Calculated properties

Cu2TcBr6 (R-3) / r²SCAN+rVV10 / net moment 0.00 μB/atom
Li₄CoTiO₆ (C2/m) / r²SCAN+U / net moment 0.00 μB/atom
Li₃LuF₆ (Cmc2₁) / HSE06 / theoretical band gap 8.79 eV
Na₅Sm₂NbO₈ (C2/m) / HSE06 (remark: 4f moments left out) / net moment 0.00 μB/atom
NaMnVO₄ (Cmcm) / r²SCAN+U / largest atomic moment 3.98 μB / magnetisation 0.00 T / lead of parallel spins over the best other order -12 meV per magnetic atom
CaCo₂O₄ (Cmcm) / r²SCAN+U / energy of formation -1.77 eV/atom
RbK₃S₂ (P-4m2) / G₀W₀@r²SCAN / least direct gap by G0W0 from r2SCAN 4.17 eV / excess of the least direct gap over the band gap by G0W0 from r2SCAN 0.08 eV
Sc₂InCl₅F₂ (P2/m) / r²SCAN+rVV10 / bulk modulus 21 GPa
Th₃C₄N₂ (C2/m) / r2SCAN / theoretical band gap 0.00 eV
TlCaI₃ (Imma) / HSEsol / volume 41.5 Å³/atom
Cs₁₂Ag₆F₁₉ (P1) / HSE06 / theoretical least direct gap 1.88 eV / density 4.80 g/cm³
LiFe3O5 (P1) / r2SCAN / volume 12.7 Å³/atom
Na₂CaC₄ (P-4m2) / r2SCAN / net moment 0.00 μB/atom
dimagnesium carbide (Fm-3m) / r²SCAN+rVV10 / shear modulus 90 GPa / Young's modulus 207 GPa
MnCrIr₂O₅F₃ (Pmn2₁) / r²SCAN+U / energy of formation -1.90 eV/atom
Co₂ZrTl (Fm-3m) / r2SCAN / net moment 0.00 μB/atom
KNi2F6 (Fm-3m) / r2SCAN / volume 12.7 Å³/atom
Ca₂Ir₂PtSi (C2/m) / r2SCAN / volume 17.4 Å³/atom
CoAsS (Pmn21) / r2SCAN / theoretical band gap 0.09 eV; vs experimental value: CoAsS (cobaltite, Pca21): band gap = 0.6 eV (298 K)
GdCoZnGa₃ (Cmcm) / r²SCAN+rVV10 / energy of formation -0.44 eV/atom
Eu₄As₂O (I4/mmm) / r²SCAN+U, with Eu²⁺ and U = 5 eV / position of the lowest empty 4f level by r2SCAN+U 8.9 eV / position of the highest filled 4f level by r2SCAN+U -1.2 eV
Fe5O4(BO3)2 (P1) / r²SCAN+U / largest atomic moment 3.92 μB / magnetisation 0.22 T / lead of parallel spins over the best other order -181.8 meV per magnetic atom
LuIrGa (Pnma), spin-paired calculation / r2SCAN / energy of formation -0.96 eV/atom
Th₄Ir₅Pd₃ (Pmmm) / r2SCAN / density 15.10 g/cm³ / energy above competing phases 72 meV/atom / cohesive energy 6.83 eV/atom / states at Fermi level 0.45 per eV per atom